Computed values

intermetallic Pd2AuBi (space group Fm-3m); r2SCAN meta-GGA; average volume per atom 18.2 Å³/atom
Li2NiSnO4 (space group I-4m2); r2SCAN meta-GGA; calculated density 5.59 g cm⁻³; decomposition energy (negative if stable) 11 meV atom⁻¹; cohesion energy 4.61 eV atom⁻¹
platinum germanide Pt3Ge2 (space group Cmcm), (130) surface; DFT (PBEsol); work function Φ 5.02 eV
LiScSiO4 (space group Pnma), neutral O vacancy, O-rich; r2SCAN meta-GGA; E_f 6.04 eV
rubidium ruthenate (Rb2RuO4) (space group Pnma), V_O×; r2SCAN meta-GGA; change in net magnetic moment per vacancy 0.00 μ_B
intermetallic Ba5In2Bi6 (space group Pbam); r²SCAN+rVV10; magnetic moment per atom 0.00 μB/atom
Li2CdSiSe4 (space group I-4); r²SCAN+rVV10; average volume per atom 23.9 Å³/atom
anatase titanium dioxide (space group I41/amd); r²SCAN+U (on a learned potential's structures, which DFT didn't relax again where its forces were small, with any size correction from that potential's own relaxations); migration barrier E_m for 3D O diffusion by the vacancy mechanism 1.36 eV
chalcopyrite magnesium silicon phosphide; r2SCAN meta-GGA; calculated density 2.28 g cm⁻³; cohesion energy 3.81 eV atom⁻¹ [experimental value: density 2.296 g/cm³ (chalcopyrite, X-ray)]
CdAs2 (space group Pna21); HSE06 hybrid DFT; theoretical minimum vertical gap between the valence and conduction bands 1.65 eV
Mg2VO3 (space group P-3m1), (10-12) surface, on: cation, u: V 3; r²SCAN+U with 3 eV on V; adsorption energy for CO bound to a cationic metal or metalloid centre -0.82 eV; adsorption energy for H2O bound to a cationic metal or metalloid centre -0.69 eV; CO adsorption energy minus H2O adsorption energy on a metal/metalloid cation -0.14 eV
CaSiO3 (space group P212121); r2SCAN meta-GGA; shear modulus G 37 GPa; tensile modulus 87 GPa
scandium telluride Sc5Te8 (space group C2/m); r2SCAN meta-GGA; surface energy γ of the lowest-energy face in its most stable termination 0.28 J/m^2
yttrium indium nitride YInN2 (space group Pna21), (210) surface; r2SCAN meta-GGA; E_surf 1.43 J/m^2
strontium calcium cadmium oxide Sr24Ca7CdO32 (space group R3m), no spin; PBE0; theoretical band gap E_g 4.96 eV
Ag3Sn3Ge2P6 (space group I-43m); r2SCAN meta-GGA; magnetic moment per atom 0.00 μB/atom
Ba2Cu2CoO2S2 (space group I4/mmm); HSE06 hybrid DFT; theoretical band gap E_g 2.36 eV
Ta2NbSe2S4 (space group Cm); r2SCAN meta-GGA; average volume per atom 21.7 Å³/atom
Zr4TiN5 (space group I4/m); r2SCAN meta-GGA; calculated density 6.91 g cm⁻³; decomposition energy (negative if stable) 49 meV atom⁻¹; cohesion energy 7.03 eV atom⁻¹; density of states at the Fermi level 0.37 per eV per atom
(111) intermetallic Fe3Pd13 surface (space group Amm2); RPBE; ΔE_H (RPBE) -0.28 eV; ΔE_S (RPBE) -1.494 eV; RPBE adsorption energy difference E_ads(H) − E_ads(S) 1.21 eV
yttrium scandium oxide YSc3O6 (space group Ia-3), start: r²SCAN; GW (G₀W₀@r²SCAN); theoretical band gap E_g 6.25 eV
calcium magnesium arsenide CaMg2As2 (space group P-3m1), start: r²SCAN; GW (G₀W₀@r²SCAN); theoretical band gap E_g 2.39 eV
cadmium zinc sulfide Cd3ZnS4 (space group P-43m); r²SCAN+rVV10; average volume per atom 23.5 Å³/atom
LuScO2I2 (space group Pmm2); r²SCAN+rVV10; calculated density 5.76 g cm⁻³; decomposition energy (negative if stable) 54 meV atom⁻¹; cohesion energy 5.71 eV atom⁻¹
M′-type samarium tantalate; r2SCAN meta-GGA; compression modulus 163 GPa
zinc tin nitride (ZnSnN2) (space group Pmc21); DD-r²SCANH with spin-orbit coupling; offset of the lowest direct gap above the band gap computed with DD-r²SCANH 0.00 eV
magnesium zinc oxide Mg4ZnO5 (space group I4/m); r2SCAN meta-GGA; separation between the STH level and the top of the valence band 1.22 eV; E_ST(h⁺) 0.491 eV
Yb5Si3 (space group P63/mcm); r2SCAN meta-GGA (remark: the magnetic order is undecided); maximum on-site magnetic moment 0.35 μ_B; magnetisation μ_0M 0.08 T; abs(P(E_F)) 73 %; energy gain of the FM state over the most stable alternative spin configuration -2 meV per magnetic atom
zirconium tin oxide ZrSnO4 (space group Cmmm), temperature: 300, carriers: electrons, doping: 19; r2SCAN meta-GGA; effective polar-optical-phonon (POP) energy 73 meV; longitudinal modulus used as AMSET input 340 GPa
(01-11) A-type praseodymium(III) oxide surface (space group P-3m1); the study of adsorption in HSE06+D4 (starting from r²SCAN's structures); ΔE_H* (HSE06+D4) 0.862 eV
intermetallic NiRh2 (space group Immm); OFR2; magnetic moment per atom 0.00 μB/atom
strontium calcium scandium oxide SrCa2Sc6O12 (space group P-3); r²SCAN+rVV10, averaged at 300 K; direction-averaged hole mass 3.72 m_e